First-principles data

formula & symmetry & functional & remark & surface energy σ [J/m^2] \\
\hline
(11-21) KGa4AlSnP6 surface & No. 156 & r²SCAN & may be polar & 0.87 \\
(101) Rb6PdGe4Cl24 surface & No. 12 & r2SCAN+rVV10 & - & 0.15 \\